DFT results

We ran PBEsol on Pb2HfTiO6 (P4/mmm) (at 2 GPa) and found that its volume is 12.8 Å³ per atom.

When Nb<sub>3</sub>CN<sub>2</sub> (P-6m2) (-4.5% biaxial strain in the (0001) plane, other dimensions held) is calculated with PET-OMat-S (machine-learned potential), the energy relative to the unstrained structure is 110.5 meV atom⁻¹ and the average in-plane normal stress (+ tensile, − compressive) is -38.70 GPa.